Within GGA-PBEsol, a Cl-on-Se substitution in a sheet of MoSSe (Cl doping level: 8.33%) (remark: doubtful) is found to have a work function of 3.97 eV.

C49 hafnium disilicide(1 0 0) (5.5 Å thick film) was studied in GGA-PBEsol, where its work function equals 4.60 eV. In experiments on HfSi2 (Cmcm), the work function is 4.51 eV (298 K).

The (010) surface of NiCu2 [Immm] (7.0 Å film) was studied in r²SCAN, where its work function equals 4.74 eV.

WTaO4(1 0 0) [P-421m] (7.5 Å thick film) was studied in GGA-PBE, where its work function equals 4.72 eV.

Within LDA, the (001) surface of CdO [Fm-3m] (7.0 Å film) is found to have a work function of 5.14 eV.

epsilon-iron(10-10) (12.8 Å thick film) was studied in revPBE (remark: doubtful), where its work function equals 4.40 eV. In the lab, Fe (phase not stated) shows a work function of 4.5 eV (value at 0 K).

Within r²SCAN, TaNbN(11-20) [P3m1] (6.2 Å thick film) is found to have a work function of 3.61 eV.

Fe3Ni2(0 0 1) [Immm] (13.1 Å thick film) was studied in GGA-PBEsol, where its work function equals 4.56 eV.

Within WC, HfCoNiSi2(0 1 0) [C2/m] (5.5 Å thick film) is found to have a work function of 4.46 eV.

Within r²SCAN, Pt2Mo-type VNi2(0 1 0) (7.1 Å thick film) is found to have a work function of 4.51 eV.

Zr2AlN3(0 0 1) [I4/mmm] (20.0 Å thick film) was studied in revPBE, where its work function equals 0.64 eV.

Ti3Cr3S(0 1 0) [Cm] (7.6 Å thick film) was studied in LDA (remark: doubtful), where its work function equals 3.52 eV.

Within r²SCAN, HfTaN2(11-20) [P-6m2] (6.0 Å thick film) is found to have a work function of 4.16 eV.

Within GGA-PBEsol, a (001)-oriented film of zirconium disilicide (approximately 9 Å thick, with Ti on the outermost Zr sites) is found to have a work function of 4.65 eV.

Within GGA-PBEsol, In2Ga(0 1 0) [Fmmm] (4.8 Å thick film) is found to have a work function of 4.24 eV.

The (111) surface of Mg3Cd [Pm-3m] (12.5 Å film) was studied in r²SCAN, where its work function equals 3.96 eV.